Simulation summary

r2SCAN meta-GGA run on NiSc in P4/mmm, Pt-on-Ni substitution, 25% Pt doping, +3% biaxial strain in the (001) plane finished: DOS near E_F (about ±0.4 eV) = 0.648 states/eV per atom
r2SCAN meta-GGA run on CeLaTe6 in Amm2, two-dimensional structure, layer count 2 finished: WF = 5.04 eV
HSE06@PBE run on Hf2ZrGeO8 in P2/m, neutral Ge on the Hf site, 24 atoms/cell finished: calculated maximum gap around the Fermi energy = 3.940 eV, calculated energy gap between occupied and unoccupied states = 3.940 eV
r2SCAN+D4 run on KI in Pm-3m, (110) surface, 15.4 Å film finished: valence band maximum below the vacuum level = 5.28 eV; vs observed: KI (Fm-3m): ionisation energy = 7 eV (approximate intrinsic photoelectric threshold, photoemission threshold)
DFT (PBEsol) run on ordered Cd0.5Zn0.5S in R3m, (11-20) slab, d_slab = 3.9 Å finished: valence band maximum below the vacuum level = 6.06 eV
r2SCANh run on α-CdSO4 in Pmn21, Cu substituting for Cd, 1 in 4 (remark: doubtful) finished: calculated maximum gap around the Fermi energy = 2.351 eV
DFT (PBEsol) run on monoclinic CoGe, (100) slab, d_slab = 11.4 Å finished: γ_surf = 2.00 J/m²
PET-OMat-S (machine-learned potential) run on beta-AlNi, Ga-on-Al substitution, 1-in-16 replacement finished: ΔE_sub = 0.60 eV
DFT (PBE) run on Ti12In2GaSn in P-6m2 finished: calculated band gap E_g = 0.00 eV
MACE-MPA-0 (machine-learned potential) run on ordered YSc0.5In0.5N2 in Cm, (010) slab, d_slab = 6.8 Å finished: γ_surf = 1.73 J/m²
DFT (PBEsol) run on Rb3BrI2 in P4/mmm, (110) slab, d_slab = 12.1 Å finished: mean nearest-neighbour (NN) spacing = 3.584 Å, separation of the film's two opposite outermost atomic planes = 9.332 Å, minimum interatomic distance = 3.434 Å
r2SCAN meta-GGA run on LiZnP, (110) film, about 8 Å thick, with Hg for the outermost Li finished: WF = 5.01 eV
r2SCAN meta-GGA run on Si5CGe4 in R3m, (11-20) slab, d_slab = 3.8 Å (remark: doubtful: it includes the strain energy of another functional's geometry) finished: γ_surf = 0.76 J/m²
r2SCAN meta-GGA run on Be2GaTi3 in P-3m1 finished: DOS near E_F (about ±0.4 eV) = 0.620 states/eV per atom, mixing energy relative to BeTi and GaTi in the Pm-3m structure = -0.550 meV/atom
DFT (PBE) run on ordered Ba0.5Sr0.5PtSb3 in C2 finished: lattice parameter a = 7.472 Å, b = 10.09 Å, c lattice constant = 7.490 Å
DFT (PBE) run on K2LiAs in Cmcm finished: formation energy from the elements = -0.47 eV atom⁻¹
DFT (PBEsol) run on ordered Sr0.5Ca0.5TiO3 in I-42m finished: lattice parameter a = 5.413 Å, c lattice constant = 7.813 Å
DFT-LDA run on TiIrO4 in Cmmm finished: formation energy from the elements = -2.32 eV atom⁻¹
DFT-LDA run on SnPb5Ge6Si8 in Pm (remark: doubtful: it includes the strain energy of another functional's geometry) finished: formation energy from the elements = 0.29 eV atom⁻¹
DFT (PBEsol) run on YSc2N3 in P-3m1, (10-10) slab, d_slab = 8.5 Å finished: WF = 3.65 eV
DFT (PBE) run on FeBr3 in R-3 finished: total magnetic moment per atom = 1.25 μ_B/atom
DFT (PBEsol) run on ringwoodite (Mg2SiO4), neutral Mg vacancy, 28 atoms/cell finished: average nearest-neighbor outward relaxation at the defect site = 0.091 Å, greatest distance moved by any host atom = 0.137 Å
PBE+D3(BJ) run on In4TeSe2S in P3m1, Cl substituting for Se (site 2 of 2), 1 in 8 (remark: doubtful: the moment doesn't fit the electron count, so bands are partly filled on this k-mesh) finished: total magnetization of the cell = 0.556 Bohr magnetons, largest local magnetic moment (spin contribution) = 0.043 Bohr magnetons
r2SCAN meta-GGA run on ordered Ga0.4Al0.6As0.8Sb0.2 in R3m finished: conduction-band effective mass = 0.08 m_0